Calculated properties

Q: What does r2SCAN meta-GGA give for K4SrSi3O9 (space group Ama2, no. 40)?
A: The calculated bandgap energy is 4.9 eV.

Task: estimate the HSE06 hybrid DFT result for Tl2HgGeTe4 (space group I-42m, no. 121).
Answer: calculated bandgap energy 0.4 eV

Q: What does r2SCAN meta-GGA give for SrRh4Ga6 (space group P-6m2, no. 187)?
A: The calculated bandgap energy is 0.0 eV.

Task: estimate the r2SCAN meta-GGA result for Tl2CuIn3S6 (space group R3m).
Answer: calculated bandgap energy 0.5 eV

Task: estimate the r2SCAN meta-GGA result for Hg8Sb3O4F15 (space group P-1).
Answer: calculated bandgap energy 2.5 eV

Q: What does r2SCAN meta-GGA give for LiNpO4 (space group R-3m, no. 166)?
A: The calculated bandgap energy is 1.3 eV.

Task: estimate the r2SCAN meta-GGA result for LiMo3Se3 (space group P63/m, no. 176).
Answer: calculated bandgap energy 0.0 eV

Q: What does HSE06 hybrid DFT give for matlockite-type BaClF (space group P4/nmm, no. 129)?
A: The calculated bandgap energy is 6.8 eV.